DFT results

crystal & functional & remark & stretched Nb-Cl bond length in the TS geometry (bond breaking) [Å] & d(Cl–Si) at the transition state for the incipient bond [Å] & modulus of the imaginary harmonic frequency of the transition structure on a rigid slab [1/cm] & net Bader charge on the adsorbate in the activated complex [e] & zero-point energy correction to the forward activation energy [eV] \\
\hline
reaction NbCl5* + SiI3* → NbCl4* + SiClI3* on the Si-terminated NbSi2(10-12) surface & rev-vdW-DF2 & a lower path, on which other bonds change too, may exist; further bonds break past the saddle & 3.12 & 2.60 & 158 & -1.44 & 0.00 \\